Computed values

Ac5Ir2O12 (space group C2/m, No. 12) by r²SCAN -> elongation of the equilibrium shape 1, flatness of the equilibrium shape 1.35, share of the equilibrium shape on its main form of face 49 %, mean surface energy of the equilibrium shape 0.897 J/m², formation energy of a 5 nm particle -2.638 eV per atom, sphericity of the equilibrium shape 0.89
TmRuZn (space group Pnma), (101) surface by r²SCAN -> work function 3.43 eV